Calculated properties

ZnHgSSe [P3m1, #156] by Stillinger-Weber (force field) => cell volume per atom 24 Å3/atom
Na3SbS3 [R3c] by PET-OMat-S+D3(BJ) (machine-learned potential) => arithmetic mean of the Voigt and Reuss shear moduli 17.64 GPa, E_VRH 43.93 GPa, elastic tensor component C11 61.39 GPa, elastic tensor component C12 21.88 GPa, elastic tensor component C13 19.05 GPa, elastic tensor component C33 31.46 GPa
CuPt₃ [Pmmm, #47], at 10 GPa by PBE => distance from copper to the furthest atom in its first coordination sphere 2.732 Å, volumetric strain -4.018 %
Fe4Co [I4/mmm] by PBEsol => total magnetic moment per atom 2.3 Bohr magnetons per atom
TiPt [P4/mmm, #123], using the PtFe cell parameters by PBEsol => density of states within about 0.4 eV of the Fermi energy 1.069 states/eV per atom
Ga₂Fe₃Mn₃ [Amm2, #38], (010) plane strained biaxially by -1.5% by PBEsol => length of lattice vector a 4.023 Å, cell parameter along the b axis 5.280 Å, lattice parameter c 8.699 Å, volumetric mass density 8.479 g/cm³, average nearest-neighbor distance 2.434 Å, shortest Mn nearest-neighbour distance 2.401 Å
Al₃Ni [R3̄m, #166], +0.75% uniaxial deformation along [0001] by PBE => length of lattice vector a 2.855 Å, lattice parameter c 24.82 Å, volumetric mass density 3.969 g/cm³, average nearest-neighbor distance 2.561 Å, shortest Al nearest-neighbour distance 2.473 Å, distance from aluminum to the furthest atom in its first coordination sphere 2.855 Å [observed: unstrained Al3Ni (ε, Pnma): density = 3.95 g/cm³]
Zn₂As₂O₇ [C2/m, #12] by PBE0@PBE => theoretical band gap E_g 4.4 eV
BeTeO₄ [I4̄, #82] by GW (G₀W₀@PBE) => theoretical band gap E_g 5.3 eV
BiAs [P63/mmc] by PET-MAD-S 1.6 (machine-learned potential) => ΔH_f 0.1 eV/atom
SnZn₂O₄ [Pbam, #55] by LAK => theoretical band gap E_g 2.2 eV
Ni [Im3̄m, #229] by PW91 => total magnetic moment per atom 0.5 Bohr magnetons per atom [observed: Ni (bcc, Im-3m): saturation moment per atom = 0.52 μB (film under 3.5 nm thick on GaAs(001))]
SnZrO₄ [C2, #5] by HSE03 => theoretical band gap E_g 4.0 eV
SiWO₅ [I4mm, #107], at 10 GPa by PBEsol => volumetric strain -5.806 %
W₂GeSi₃ [I4₁md, #109] by MACE-MPA-0 (machine-learned potential) => ΔH_f -0.2 eV/atom
Ru₂NbTi [P4/mmm, #123] by r2SCAN => cell volume per atom 15 Å3/atom